DFT results

## Y2ZrS5 [Cmcm]
r2SCAN+rVV10 results
average Y Bader charge: 2.04 e
average Zr Bader charge: 2.23 e
average S Bader charge: -1.26 e

## P3ScZr2 [#62]
DFT (r2SCAN) results
3d-projected local density of states at the Fermi level per eV per scandium atom: 0.43
4d-projected local density of states at the Fermi level per eV per zirconium atom: 0.65
3p-projected local density of states at the Fermi level per eV per phosphorus atom: 0.11

## CoCu2O7Ra2Y [#47]
r2SCAN+U results
magnitude of the Cu spin magnetic moment with spin-orbit coupling: 0.49 μB
magnitude of the Co spin magnetic moment with spin-orbit coupling: 1.69 μB

## Cl2PdS [#2]
r2SCAN+rVV10 results
minimum sulfur–chlorine bond distance d_min: 2.06 Å
minimum palladium–sulfur bond distance d_min: 2.27 Å
minimum palladium–chlorine bond distance d_min: 2.39 Å

## AuInNb6 [#200]
DFT (r2SCAN) results
imaginary dielectric function ε_2 (interband only) at 0.5 eV: 96
imaginary dielectric function ε_2 (interband only) at 0.75 eV: 65
imaginary dielectric function ε_2 (interband only) at 1 eV: 56
imaginary dielectric function ε_2 (interband only) at 1.25 eV: 46
imaginary dielectric function ε_2 (interband only) at 1.5 eV: 38
imaginary dielectric function ε_2 (interband only) at 2 eV: 32

## Sr2Zn3In6 [P-62m]
DFT (r2SCAN) results
elastic tensor component C11: 97.5 GPa
elastic tensor component C12: 29.5 GPa
elastic tensor component C13: 21.9 GPa
elastic tensor component C33: 89.8 GPa
elastic tensor component C44: 17.5 GPa

## Ce2DyK3Se6 [#12]
r2SCAN+rVV10 results
number of 3p electrons per potassium atom in filled states: 6.0
occupied K 3p band center relative to the valence band maximum: -14.38 eV
number of 5d electrons per cerium atom in filled states: 1.7
number of 4f electrons per cerium atom in filled states: 1.2
occupied Ce 4f band center relative to the valence band maximum: -0.21 eV
number of 5d electrons per dysprosium atom in filled states: 1.8

## CoLi2O8W2 [#2]
hybrid DFT (HSE06) results
calculated band gap: 4.04 eV
experimental value: optical gap = 2.96 eV (powder)

## Y5Al2Bi [I4/mcm]
DFT (r2SCAN) results
calculated band gap including spin-orbit coupling: 0.00 eV

## Br12MnNd7 [#148]
r2SCAN+rVV10 results
volume: 33.6 Å³/atom

## Mg2SeTe [#166]
DFT (r2SCAN) results
bulk modulus: 57 GPa

## C15H13Cl2N3O5 [Cc]
r2SCAN+rVV10 shifted to the HSE06 gap results
direct-transition absorption onset at α = 1 × 10⁴ cm⁻¹: 3.63 eV
calculated optical absorption onset relative to E_g: 0.01 eV
direct-transition absorption onset at α = 10 × 10⁴ cm⁻¹: 5.06 eV
α at 589 nm (direct transitions only): 0.00 per μm
η_max of an ideal 0.5 μm thick solar cell (direct transitions only): 0.5 %